First-principles data

At the r2SCAN meta-GGA level, SrClBr (space group R-3m) (+1% biaxial strain in the (11-20) plane) shows a volume of 31.5 Å³/atom.
According to HISS, YZrIn2 (space group Fm-3m, no. 225) has a calculated band gap of 0.00 eV.
According to DFT (PBEsol), Li2SnN2 (space group P-3m1, no. 164) (remark: without LO-TO splitting) has a top optical phonon of 573 cm-1.
According to MACE-MPA-0 (machine-learned potential), W2MnCo3Ga2 (space group I4mm, no. 107) (remark: doubtful: the cell and its end members may not have kept one structure) has an energy of mixing from WCo2Ga and WMn2Ga in the P4/mmm structure of 21.14 meV/atom.
At the HSE06 hybrid DFT level, Co2Si (space group Fm-3m, no. 225) (ε_biax = +1% in the (001) plane) shows a lowest optical phonon at the zone centre (negative if imaginary) of 273.9 cm⁻¹.
According to DFT (PBEsol), BaAuAs2 (space group Cmcm, no. 63) has an energy of formation of -0.70 eV/atom.
At the HSE06 hybrid DFT level, MgCd2Hg2Te5 (space group Imm2, no. 44) shows a calculated smallest direct gap of 1.039 eV.
According to EAM (force field), TiNiCuAl (space group F-43m) (-1% biaxial strain in the (001) plane) has a volume of 14.2 Å³/atom.
According to N12, Ta2SiB (space group P63/mmc, no. 194) has a volume of 14.0 Å³/atom.
At the DSH level, GaAl3P2Sb2 (space group P-4m2, no. 115) (+2% strain along [001], no Poisson relaxation) shows a calculated band gap of 1.58 eV.
According to DFT (PBEsol), W2RuPt (space group P4/mmm, no. 123) (remark: doubtful) has a density of states within about 0.2 eV of the Fermi level of 0.475 states/eV per atom.
At the HSE06 hybrid DFT level, SnSb4Te7 (space group P-3m1, no. 164) shows a calculated smallest direct gap of 0.405 eV.
At the PET-OMat-S (machine-learned potential) level, Ta5Ru (space group Cmmm) (+4.5% uniaxial strain along [100], other dimensions held) (remark: without LO-TO splitting) shows a top optical phonon of 177 cm-1.
At the DFT (PBEsol) level, AgCuGa2 (space group Pmm2, no. 25) shows a Poisson's ratio (Hill average) of 0.412, a longitudinal speed of sound in a polycrystal of 3.816 km/s, a transverse speed of sound in a polycrystal of 1.479 km/s and an elastic Debye temperature of 202.2 K.
According to HSE06 hybrid DFT, Y2Ga2AlN5 (space group R3m) has a lattice constant a of 3.364 Å, a lattice constant c of 42.09 Å, a density of 5.002 g/cm³ and a mean distance to the nearest neighbour of 1.988 Å.
According to HSE06 hybrid DFT, WNb2S2Se4 (space group P3m1, no. 156) has a density of states within about 0.2 eV of the Fermi level of 0.440 states/eV per atom.
According to PET-OMAD-S+D3(BJ) (machine-learned potential), PtS2 (space group P63mc) (+0.8% biaxial strain in the (0001) plane) (remark: doubtful: it relaxed to a cell whose proportions differ from the given one's by over 8%) has an energy relative to the unstrained cell of 1.395 meV/atom and a mean in-plane stress, positive in tension of 1.608 GPa.
According to r2SCAN meta-GGA, Sr3GeN3 (space group R-3, no. 148) has a mean electron mass of 0.95 m_e.
According to DFT-LDA, Ge2Bi2STe4 (space group R3m, no. 160) has a mean electron mass of 0.19 m_e.
At the r2SCAN meta-GGA level, Ba2Ga (space group I4/mmm, no. 139) shows a density of states within about 0.2 eV of the Fermi level of 0.706 states/eV per atom and a mean Fermi velocity of 5.091 10⁵ m/s.
According to MACE-MPA-0 (machine-learned potential), YLaRu2Sn2 (space group P4mm, no. 99) has a lowest optical phonon at the zone centre (negative if imaginary) of 74.90 cm⁻¹.
At the DFT (PBEsol) level, KInS2 (space group I-4m2, no. 119) shows a lowest optical phonon at the zone centre (negative if imaginary) of 76.57 cm⁻¹, a mean electronic relative permittivity of 4.993 and a long-wavelength refractive index (mean over directions) of 2.235.
At the GAM level, NaLiGa2S4 (space group I-4, no. 82) shows an energy of formation of -0.90 eV/atom.
According to r2SCAN meta-GGA, SnPb5Se6 (space group P-31m, no. 162) has a volume of 29.5 Å³/atom.
According to revTPSS, Ca2PdCu (space group Fm-3m, no. 225) has a density of states within about 0.2 eV of the Fermi level of 0.463 states/eV per atom and a mean Fermi velocity of 6.736 10⁵ m/s.
According to HSE06 hybrid DFT, CdZn5S5Se (space group P3m1, no. 156) has a calculated smallest direct gap of 2.365 eV and a hole mass (harmonic mean over directions) of 0.474 m_e.
According to DFT-LDA, Ta2MoVS8 (space group Pmm2, no. 25) has a net moment of 0.05 μB/atom.
According to HSE06+D3, Li2H6PtO6 (space group P-3, no. 147) has a calculated band gap of 4.60 eV.
At the PET-OMAD-S (machine-learned potential) level, BeAg2TiS4 (space group I-42m, no. 121) shows a bulk modulus of 76 GPa.
According to MACE-MPA-0 (machine-learned potential), Fe3PbSi2 (space group P-6m2) has a bulk modulus of 130 GPa.
At the SCAN level, CoPtNi2 (space group P4/mmm) (remark: doubtful: it includes the strain energy of another functional's geometry) shows an energy of formation of -0.16 eV/atom.
At the vdW-DF-cx level, Hf3N4 (space group R-3m, no. 166) (remark: doubtful: it includes the strain energy of another functional's geometry) shows an energy of formation of -1.81 eV/atom.